At the RPBE level, V2CN (space group P4/mmm) shows a theoretical VBM–CBM gap of 0.00 eV. According to HSE, scheelite-type KTcO4 (at 9 GPa) has a theoretical VBM–CBM gap of 4.48 eV. According to HSE06@PBE, spinel Sn3N4 (space group Fd-3m, cubic) has a theoretical VBM–CBM gap of 1.21 eV. Measurements on Sn3N4 (Fd-3m) find a band gap of 1.55 eV (γ, spinel). According to PBE0@PBE, Ca3ZnO4 (space group Pmm2, orthorhombic) has a theoretical VBM–CBM gap of 4.12 eV.